Relaxed structures from a DFT study of these cases:
- the Σ5 (210)[001] symmetric tilt grain boundary in L12 Al3Sc; pulled along its normal at 0 K with the lateral lattice held, 56-site bicrystal 4.1 Å across at its narrowest with boundaries 13 Å apart
- a perfect crystal of L12 Al3Sc; pulled normal to (210) at 0 K with the lateral lattice held and no shear, in its smallest cell

They can include metastable forms, forms that only their symmetry keeps from distorting, and reference structures, such as a clean host or a free molecule. Many lattices were held, and may come from another functional. Learned potentials proposed many of the starting structures, and made any amorphous part.

A periodic cell (42 Al and 14 Sc atoms), relaxed in RPBE with the lattice held, which leaves a tensile stress of 2.9 GPa along z:
56
Lattice="4.1377 0 0 0 9.2522 0 0 0 27.5476" pbc="T T T"
Al 2.065 1.617 0.259
Sc 4.134 8.607 0.898
Al 2.065 4.15 1.353
Al 4.134 2.334 2.025
Al 2.065 6.983 2.339
Al 2.065 0.471 2.995
Sc 4.134 5.08 3.189
Al 4.134 7.894 3.992
Al 2.065 3.234 4.071
Sc 4.133 1.405 4.954
Al 2.065 6.014 5.042
Al 2.065 8.792 5.896
Al 4.133 4.157 5.979
Al 2.064 2.309 6.891
Sc 4.133 6.936 6.891
Al 4.133 0.462 7.803
Al 2.064 5.08 7.886
Al 2.065 7.857 8.74
Sc 4.133 3.214 8.827
Al 2.065 1.385 9.71
Al 4.134 5.978 9.789
Sc 4.133 8.792 10.593
Al 2.064 4.149 10.786
Al 2.065 6.888 11.442
Al 4.133 2.286 11.757
Al 2.065 0.47 12.429
Sc 4.134 5.266 12.885
Al 2.064 3.003 13.522
Al 2.065 7.629 14.034
Sc 4.134 0.639 14.671
Al 2.065 5.096 15.127
Al 4.133 6.912 15.799
Al 2.065 2.261 16.113
Al 2.065 8.774 16.769
Sc 4.133 4.164 16.962
Al 4.133 1.351 17.767
Al 2.065 6.01 17.845
Sc 4.133 7.839 18.728
Al 2.065 3.23 18.815
Al 2.065 0.453 19.67
Al 4.133 5.087 19.752
Sc 4.134 2.309 20.665
Al 2.064 6.935 20.665
Al 4.133 8.783 21.577
Al 2.065 4.165 21.66
Al 2.065 1.387 22.514
Sc 4.133 6.031 22.601
Al 2.065 7.86 23.484
Al 4.134 3.267 23.563
Sc 4.133 0.454 24.368
Al 2.065 5.096 24.56
Al 2.065 2.357 25.215
Al 4.133 6.959 25.53
Al 2.065 8.774 26.203
Sc 4.134 3.976 26.66
Al 2.064 6.241 27.295

A periodic cell (42 Al and 14 Sc atoms), relaxed in RPBE with the lattice held, which leaves a tensile stress of 5.3 GPa along z:
56
Lattice="4.1377 0 0 0 9.2522 0 0 0 28.3499" pbc="T T T"
Al 2.068 1.667 0.283
Sc 0 8.641 0.923
Al 2.069 4.216 1.403
Al 0 2.37 2.087
Al 2.069 6.987 2.399
Al 2.069 0.49 3.081
Sc 0 5.09 3.325
Al 0 7.905 4.108
Al 2.068 3.241 4.198
Sc 0 1.411 5.1
Al 2.068 6.031 5.195
Al 2.069 8.797 6.08
Al 0 4.157 6.159
Al 2.069 2.309 7.089
Sc 0 6.935 7.088
Al 0 0.461 8.018
Al 2.069 5.072 8.097
Al 2.069 7.839 8.981
Sc 0 3.207 9.076
Al 2.069 1.376 9.979
Al 0 5.965 10.068
Sc 0 8.78 10.851
Al 2.068 4.127 11.096
Al 2.069 6.882 11.778
Al 0 2.247 12.09
Al 2.069 0.401 12.774
Sc 0 5.228 13.254
Al 2.069 2.95 13.893
Al 2.068 7.576 14.458
Sc 4.137 0.601 15.099
Al 2.068 5.026 15.578
Al 4.137 6.872 16.262
Al 2.068 2.256 16.574
Al 2.068 8.753 17.255
Sc 4.137 4.154 17.501
Al 4.137 1.339 18.283
Al 2.068 6.002 18.373
Sc 4.137 7.833 19.275
Al 2.068 3.213 19.371
Al 2.068 0.446 20.256
Al 4.137 5.087 20.334
Sc 4.137 2.309 21.264
Al 2.068 6.935 21.264
Al 4.137 8.783 22.192
Al 2.068 4.171 22.272
Al 2.068 1.405 23.156
Sc 4.137 6.037 23.252
Al 0 3.279 24.243
Al 2.068 7.867 24.154
Sc 0 0.464 25.026
Al 2.068 5.117 25.272
Al 2.069 2.361 25.953
Al 0 6.997 26.265
Al 2.068 8.843 26.949
Sc 0 4.017 27.427
Al 2.069 6.294 28.069

A periodic cell (42 Al and 14 Sc atoms), relaxed in RPBE with the lattice held, which leaves a tensile stress of 7.6 GPa along z:
56
Lattice="4.1377 0 0 0 9.2522 0 0 0 29.1523" pbc="T T T"
Al 2.068 1.72 0.305
Sc 4.137 8.689 0.958
Al 2.068 4.278 1.452
Al 4.137 2.409 2.149
Al 2.068 7.009 2.468
Al 2.068 0.517 3.17
Sc 4.137 5.107 3.453
Al 4.137 7.922 4.23
Al 2.068 3.254 4.327
Sc 4.137 1.418 5.254
Al 2.068 6.045 5.351
Al 4.137 4.161 6.336
Al 2.068 8.806 6.274
Al 2.068 2.31 7.29
Sc 4.137 6.935 7.29
Al 4.136 0.458 8.243
Al 2.068 5.064 8.306
Al 2.068 7.826 9.228
Sc 4.137 3.201 9.328
Al 2.068 1.365 10.253
Al 4.137 5.949 10.349
Sc 4.137 8.765 11.126
Al 2.068 4.102 11.411
Al 2.068 6.863 12.111
Al 4.137 2.211 12.43
Al 2.068 0.342 13.126
Sc 4.136 5.181 13.619
Al 2.068 2.901 14.276
Al 2.068 7.527 14.879
Sc 4.137 0.558 15.534
Al 2.068 4.969 16.029
Al 4.136 6.839 16.725
Al 2.068 2.238 17.044
Al 2.068 8.73 17.744
Sc 4.137 4.141 18.029
Al 4.137 1.325 18.806
Al 2.068 5.993 18.902
Sc 4.137 7.829 19.828
Al 2.068 3.202 19.927
Al 2.068 0.441 20.85
Al 4.137 5.086 20.912
Sc 4.137 2.312 21.865
Al 2.068 6.938 21.865
Al 4.137 8.789 22.818
Al 2.068 4.183 22.881
Al 2.068 1.421 23.804
Sc 4.137 6.047 23.904
Al 2.068 7.883 24.828
Al 4.137 3.298 24.925
Sc 4.137 0.483 25.702
Al 2.068 5.146 25.986
Al 2.068 2.384 26.687
Al 4.137 7.037 27.006
Al 2.068 8.906 27.702
Sc 4.137 4.069 28.191
Al 2.068 6.347 28.852

A periodic cell (42 Al and 14 Sc atoms), relaxed in RPBE with the lattice held, which leaves a tensile stress of 9.5 GPa along z:
56
Lattice="4.1377 0 0 0 9.2522 0 0 0 29.9547" pbc="T T T"
Al 2.065 1.779 0.321
Sc 4.133 8.751 0.999
Al 2.064 4.342 1.493
Al 4.133 2.452 2.208
Al 2.064 7.044 2.543
Al 2.064 0.554 3.256
Sc 4.133 5.131 3.571
Al 4.133 7.946 4.354
Al 2.064 3.272 4.451
Sc 4.133 1.429 5.411
Al 2.064 6.063 5.501
Al 4.133 4.172 6.502
Al 2.064 8.819 6.47
Al 2.064 2.313 7.487
Sc 4.133 6.939 7.487
Al 4.133 0.453 8.471
Al 2.064 5.058 8.502
Al 2.064 7.813 9.473
Sc 4.133 3.197 9.562
Al 2.064 1.353 10.52
Al 4.133 5.931 10.621
Sc 4.133 8.747 11.403
Al 2.064 4.071 11.718
Al 2.064 6.834 12.431
Al 4.133 2.173 12.766
Al 2.064 0.285 13.481
Sc 4.132 5.127 13.971
Al 2.064 2.847 14.652
Al 2.065 7.473 15.298
Sc 4.134 0.5 15.98
Al 2.065 4.91 16.47
Al 4.134 6.799 17.184
Al 2.065 2.209 17.52
Al 2.065 8.698 18.234
Sc 4.134 4.121 18.548
Al 4.134 1.306 19.331
Al 2.065 5.98 19.43
Sc 4.134 7.824 20.388
Al 2.065 3.188 20.478
Al 2.065 0.433 21.448
Al 4.134 5.08 21.48
Sc 4.134 2.313 22.465
Al 2.065 6.939 22.465
Al 4.134 8.799 23.449
Al 2.065 4.194 23.481
Al 2.065 1.438 24.451
Sc 4.134 6.055 24.541
Al 2.065 7.899 25.501
Al 4.134 3.321 25.598
Sc 4.134 0.505 26.381
Al 2.065 5.181 26.696
Al 2.065 2.418 27.409
Al 4.133 7.079 27.744
Al 2.065 8.968 28.458
Sc 4.134 4.125 28.952
Al 2.065 6.405 29.63

A periodic cell (42 Al and 14 Sc atoms), relaxed in RPBE with the lattice held, which leaves a tensile stress of 10.9 GPa along z:
56
Lattice="4.1377 0 0 0 9.2522 0 0 0 30.757" pbc="T T T"
Al 2.065 1.839 0.353
Sc 4.134 8.822 1.087
Al 2.065 4.406 1.526
Al 4.133 2.5 2.272
Al 2.065 7.079 2.636
Al 2.065 0.592 3.361
Sc 4.133 5.152 3.696
Al 4.133 7.966 4.488
Al 2.064 3.289 4.596
Sc 4.133 1.434 5.583
Al 2.064 6.078 5.657
Al 4.133 4.178 6.674
Al 2.064 8.825 6.669
Al 2.064 2.311 7.688
Sc 4.133 6.936 7.689
Al 4.133 0.442 8.702
Al 2.064 5.048 8.707
Al 2.064 7.796 9.719
Sc 4.133 3.187 9.794
Al 2.064 1.332 10.778
Al 4.134 5.907 10.889
Sc 4.133 8.722 11.681
Al 2.065 4.03 12.015
Al 2.065 6.795 12.741
Al 4.133 2.121 13.106
Al 2.065 0.217 13.849
Sc 4.133 5.052 14.29
Al 2.065 2.783 15.024
Al 2.067 7.412 15.735
Sc 4.136 0.429 16.467
Al 2.067 4.845 16.906
Al 4.136 6.75 17.652
Al 2.067 2.17 18.014
Al 2.066 8.657 18.741
Sc 4.135 4.097 19.074
Al 4.136 1.283 19.866
Al 2.067 5.959 19.974
Al 2.067 3.171 21.035
Sc 4.136 7.814 20.961
Al 2.067 0.423 22.046
Al 4.135 5.069 22.052
Sc 4.136 2.311 23.066
Al 2.067 6.937 23.066
Al 2.067 4.2 24.085
Al 4.135 8.805 24.08
Al 2.067 1.452 25.097
Sc 4.135 6.061 25.171
Al 2.067 7.915 26.157
Al 4.136 3.341 26.268
Sc 4.135 0.526 27.058
Al 2.067 5.218 27.393
Al 2.067 2.453 28.118
Al 4.135 7.126 28.481
Al 2.066 9.03 29.227
Sc 4.137 4.194 29.669
Al 2.066 6.463 30.397

A periodic cell (42 Al and 14 Sc atoms), relaxed in RPBE with the lattice held, which leaves a tensile stress of 11.4 GPa along z:
56
Lattice="4.1377 0 0 0 9.2522 0 0 0 31.1582" pbc="T T T"
Al 2.06 1.857 0.394
Sc 4.129 8.857 1.177
Al 2.059 4.434 1.538
Al 4.128 2.523 2.315
Al 2.061 7.088 2.699
Al 2.06 0.61 3.431
Sc 4.13 5.156 3.766
Al 4.13 7.971 4.562
Al 2.061 3.296 4.696
Sc 4.13 1.432 5.676
Al 2.061 6.081 5.739
Al 4.13 4.178 6.768
Al 2.061 8.824 6.763
Al 2.061 2.308 7.79
Sc 4.13 6.934 7.789
Al 4.131 0.437 8.812
Al 2.061 5.045 8.817
Al 2.062 7.788 9.837
Sc 4.131 3.183 9.904
Al 2.062 1.32 10.887
Al 4.131 5.897 11.017
Sc 4.131 8.711 11.812
Al 2.063 4.007 12.148
Al 2.063 6.779 12.882
Al 4.132 2.093 13.262
Al 2.061 0.182 14.037
Sc 4.134 5.011 14.407
Al 2.062 2.756 15.186
Al 2.06 7.381 15.964
Sc 4.13 0.382 16.749
Al 2.06 4.806 17.116
Al 4.129 6.717 17.888
Al 2.061 2.152 18.273
Al 2.06 8.632 19.008
Sc 4.13 4.084 19.344
Al 4.13 1.27 20.139
Al 2.061 5.946 20.265
Al 2.06 3.161 21.318
Sc 4.13 7.809 21.253
Al 2.061 0.419 22.342
Al 4.13 5.064 22.343
Sc 4.13 2.308 23.368
Al 2.062 6.934 23.368
Al 2.062 4.198 24.393
Al 4.13 8.805 24.39
Al 2.061 1.456 25.418
Sc 4.13 6.059 25.482
Al 2.062 7.923 26.462
Al 4.131 3.345 26.595
Sc 4.131 0.531 27.391
Al 2.062 5.237 27.728
Al 2.062 2.464 28.46
Al 4.131 7.15 28.845
Al 2.062 9.062 29.621
Sc 4.132 4.231 29.982
Al 2.062 6.485 30.766

A periodic cell (42 Al and 14 Sc atoms), relaxed in RPBE with the lattice held, which leaves a tensile stress of 11.5 GPa along z:
56
Lattice="4.1377 0 0 0 9.2522 0 0 0 31.3588" pbc="T T T"
Al 2.061 1.843 0.443
Sc 4.131 8.864 1.265
Al 2.061 4.44 1.531
Al 4.13 2.522 2.353
Al 2.062 7.077 2.747
Al 2.062 0.608 3.481
Sc 4.131 5.145 3.808
Al 4.131 7.959 4.614
Al 2.062 3.291 4.755
Sc 4.131 1.422 5.724
Al 2.062 6.072 5.782
Al 4.131 4.169 6.816
Al 2.062 8.812 6.801
Al 2.062 2.3 7.835
Sc 4.131 6.926 7.837
Al 4.131 0.431 8.856
Al 2.063 5.04 8.869
Sc 4.132 3.179 9.945
Al 2.063 7.78 9.89
Al 2.063 1.31 10.914
Al 4.132 5.894 11.058
Sc 4.132 8.709 11.863
Al 2.063 3.993 12.186
Al 2.063 6.778 12.922
Al 4.133 2.078 13.318
Al 2.064 0.161 14.144
Sc 4.133 4.989 14.397
Al 2.064 2.762 15.224
Al 2.061 7.389 16.132
Sc 4.129 0.365 16.956
Al 2.061 4.789 17.21
Al 4.129 6.707 18.038
Al 2.061 2.155 18.431
Al 2.06 8.622 19.167
Sc 4.13 4.086 19.491
Al 4.13 1.271 20.295
Al 2.061 5.94 20.443
Sc 4.13 7.81 21.409
Al 2.061 3.158 21.465
Al 2.061 0.418 22.486
Al 4.13 5.062 22.499
Sc 4.13 2.305 23.521
Al 2.062 6.93 23.519
Al 4.131 8.799 24.539
Al 2.061 4.191 24.557
Al 2.062 1.449 25.572
Sc 4.13 6.053 25.63
Al 2.061 7.921 26.603
Al 4.13 3.337 26.739
Sc 4.13 0.524 27.546
Al 2.061 5.237 27.868
Al 2.062 2.453 28.606
Al 4.13 7.153 28.998
Al 2.06 9.067 29.82
Sc 4.132 4.241 30.074
Al 2.061 6.469 30.907

A periodic cell (3 Al and 1 Sc atoms), relaxed in r2SCAN with the lattice held, which leaves a tensile stress of 0.0 GPa along z:
4
Lattice="0 1.8274 3.6548 0 -3.6548 1.8274 4.0862 0 0" pbc="T T T"
Sc 0 0 0
Al 2.043 -1.827 0.914
Al 2.043 0.914 1.827
Al 0 -0.914 2.741

A periodic cell (3 Al and 1 Sc atoms), relaxed in r2SCAN with the lattice held, which leaves a tensile stress of 5.2 GPa along z:
4
Lattice="0 1.8274 3.7645 0 -3.6548 1.8822 4.0862 0 0" pbc="T T T"
Sc 0 0 0
Al 2.043 -1.827 0.941
Al 2.043 0.914 1.882
Al 0 -0.914 2.823

A periodic cell (3 Al and 1 Sc atoms), relaxed in r2SCAN with the lattice held, which leaves a tensile stress of 9.2 GPa along z:
4
Lattice="0 1.8274 3.8741 0 -3.6548 1.937 4.0862 0 0" pbc="T T T"
Sc 0 0 0
Al 2.043 -1.827 0.969
Al 2.043 0.914 1.937
Al 0 -0.914 2.906

A periodic cell (3 Al and 1 Sc atoms), relaxed in r2SCAN with the lattice held, which leaves a tensile stress of 11.5 GPa along z:
4
Lattice="0 1.8274 3.9837 0 -3.6548 1.9919 4.0862 0 0" pbc="T T T"
Sc 0 0 0
Al 2.043 -1.827 0.996
Al 2.043 0.914 1.992
Al 0 -0.914 2.988

A periodic cell (3 Al and 1 Sc atoms), relaxed in r2SCAN with the lattice held, which leaves a tensile stress of 13.3 GPa along z:
4
Lattice="0 1.8274 4.0934 0 -3.6548 2.0467 4.0862 0 0" pbc="T T T"
Sc 0 0 0
Al 2.043 -1.827 1.023
Al 2.043 0.914 2.047
Al 0 -0.914 3.07

A periodic cell (3 Al and 1 Sc atoms), relaxed in r2SCAN with the lattice held, which leaves a tensile stress of 14.8 GPa along z:
4
Lattice="0 1.8274 4.203 0 -3.6548 2.1015 4.0862 0 0" pbc="T T T"
Sc 0 0 0
Al 2.043 -1.827 1.051
Al 2.043 0.914 2.102
Al 0 -0.914 3.152

A periodic cell (3 Al and 1 Sc atoms), relaxed in r2SCAN with the lattice held, which leaves a tensile stress of 15.7 GPa along z:
4
Lattice="0 1.8274 4.3127 0 -3.6548 2.1563 4.0862 0 0" pbc="T T T"
Sc 0 0 0
Al 2.043 -1.827 1.078
Al 2.043 0.914 2.156
Al 0 -0.914 3.235

A periodic cell (3 Al and 1 Sc atoms), relaxed in r2SCAN with the lattice held, which leaves a tensile stress of 16.4 GPa along z:
4
Lattice="0 1.8274 4.4223 0 -3.6548 2.2112 4.0862 0 0" pbc="T T T"
Sc 0 0 0
Al 2.043 -1.827 1.106
Al 2.043 0.914 2.211
Al 0 -0.914 3.317

A periodic cell (3 Al and 1 Sc atoms), relaxed in r2SCAN with the lattice held, which leaves a tensile stress of 16.8 GPa along z:
4
Lattice="0 1.8274 4.532 0 -3.6548 2.266 4.0862 0 0" pbc="T T T"
Sc 0 0 0
Al 2.043 -1.827 1.133
Al 2.043 0.914 2.266
Al 0 -0.914 3.399

A periodic cell (3 Al and 1 Sc atoms), relaxed in r2SCAN with the lattice held, which leaves a tensile stress of 17.0 GPa along z:
4
Lattice="0 1.8274 4.6416 0 -3.6548 2.3208 4.0862 0 0" pbc="T T T"
Sc 0 0 0
Al 2.043 -1.827 1.16
Al 2.043 0.914 2.321
Al 0 -0.914 3.481

A periodic cell (3 Al and 1 Sc atoms), relaxed in r2SCAN with the lattice held, which leaves a tensile stress of 17.2 GPa along z:
4
Lattice="0 1.8274 4.7513 0 -3.6548 2.3756 4.0862 0 0" pbc="T T T"
Sc 0 0 0
Al 2.043 -1.827 1.188
Al 2.043 0.914 2.376
Al 0 -0.914 3.563

A periodic cell (3 Al and 1 Sc atoms), relaxed in r2SCAN with the lattice held, which leaves a tensile stress of 17.1 GPa along z:
4
Lattice="0 1.8274 4.8609 0 -3.6548 2.4304 4.0862 0 0" pbc="T T T"
Sc 0 0 0
Al 2.043 -1.827 1.215
Al 2.043 0.914 2.43
Al 0 -0.914 3.646

A periodic cell (3 Al and 1 Sc atoms), relaxed in r2SCAN with the lattice held, which leaves a tensile stress of 16.9 GPa along z:
4
Lattice="0 1.8274 4.9705 0 -3.6548 2.4853 4.0862 0 0" pbc="T T T"
Sc 0 0 0
Al 2.043 -1.827 1.243
Al 2.043 0.914 2.485
Al 0 -0.914 3.728

A periodic cell (3 Al and 1 Sc atoms), relaxed in r2SCAN with the lattice held, which leaves a tensile stress of 16.3 GPa along z:
4
Lattice="0 1.8274 5.0802 0 -3.6548 2.5401 4.0862 0 0" pbc="T T T"
Sc 0 0 0
Al 2.043 -1.827 1.27
Al 2.043 0.914 2.54
Al 0 -0.914 3.81

A periodic cell (3 Al and 1 Sc atoms), relaxed in r2SCAN with the lattice held, which leaves a tensile stress of 17.2 GPa along z:
4
Lattice="0 1.8274 4.8061 0 -3.6548 2.403 4.0862 0 0" pbc="T T T"
Sc 0 0 0
Al 2.043 -1.827 1.202
Al 2.043 0.914 2.403
Al 0 -0.914 3.605

A periodic cell (3 Al and 1 Sc atoms), relaxed in r2SCAN with the lattice held, which leaves a tensile stress of 17.2 GPa along z:
4
Lattice="0 1.8274 4.8335 0 -3.6548 2.4167 4.0862 0 0" pbc="T T T"
Sc 0 0 0
Al 2.043 -1.827 1.208
Al 2.043 0.914 2.417
Al 0 -0.914 3.625

A periodic cell (3 Al and 1 Sc atoms), relaxed in PBEsol with the lattice held, which leaves a tensile stress of 0.0 GPa along z:
4
Lattice="0 1.8219 3.6438 0 -3.6438 1.8219 4.0739 0 0" pbc="T T T"
Sc 0 0 0
Al 2.037 -1.822 0.911
Al 2.037 0.911 1.822
Al 0 -0.911 2.733

A periodic cell (3 Al and 1 Sc atoms), relaxed in PBEsol with the lattice held, which leaves a tensile stress of 4.9 GPa along z:
4
Lattice="0 1.8219 3.7532 0 -3.6438 1.8766 4.0739 0 0" pbc="T T T"
Sc 0 0 0
Al 2.037 -1.822 0.938
Al 2.037 0.911 1.877
Al 0 -0.911 2.815

A periodic cell (3 Al and 1 Sc atoms), relaxed in PBEsol with the lattice held, which leaves a tensile stress of 8.7 GPa along z:
4
Lattice="0 1.8219 3.8625 0 -3.6438 1.9312 4.0739 0 0" pbc="T T T"
Sc 0 0 0
Al 2.037 -1.822 0.966
Al 2.037 0.911 1.931
Al 0 -0.911 2.897

A periodic cell (3 Al and 1 Sc atoms), relaxed in PBEsol with the lattice held, which leaves a tensile stress of 10.9 GPa along z:
4
Lattice="0 1.8219 3.9718 0 -3.6438 1.9859 4.0739 0 0" pbc="T T T"
Sc 0 0 0
Al 2.037 -1.822 0.993
Al 2.037 0.911 1.986
Al 0 -0.911 2.979

A periodic cell (3 Al and 1 Sc atoms), relaxed in PBEsol with the lattice held, which leaves a tensile stress of 12.6 GPa along z:
4
Lattice="0 1.8219 4.0811 0 -3.6438 2.0406 4.0739 0 0" pbc="T T T"
Sc 0 0 0
Al 2.037 -1.822 1.02
Al 2.037 0.911 2.041
Al 0 -0.911 3.061
